Calculated properties

Sr2GeTe2F2 (space group #115) was studied in r²SCAN, where its direction-averaged hole mass mh (harmonic mean) equals 0.645 mₑ.

Within GGA-PBEsol, TlAg2InCl6 (space group R-3) is found to have a direction-averaged hole mass mh (harmonic mean) of 2.362 mₑ, a G_VRH of 6.99 GPa, an E_Hill of 18.54 GPa, a C11 of 37.25 GPa, a C12 of 20.01 GPa and a C13 of 10.17 GPa.

Mg2AlIn3Se8 (space group R-3m) was studied in AK13, where its direction-averaged hole mass mh (harmonic mean) equals 0.829 mₑ.

Within LDA, tetragonal rutile SnO2 (under 10 GPa pressure) is found to have a direction-averaged hole mass mh (harmonic mean) of 1.290 mₑ.